HSE06 run on diamond cubic Si (Fd-3m), Au on Si's site next to interstitial F, charge -1, spin 1/2, about Cs symmetry, nucleus: Si with 4 Si at 2.36 Å, 3.8 Å from the atom with the most spin, mean of 2 alike (remark: sensitive to the k-mesh; rough, as it's sensitive to the k-mesh; the isotropic part lacks core polarization) finished: ²⁹Si Fermi contact term = -18.9 MHz, anisotropic ²⁹Si hyperfine constant b (A∥ = a + 2b) = -2.38 MHz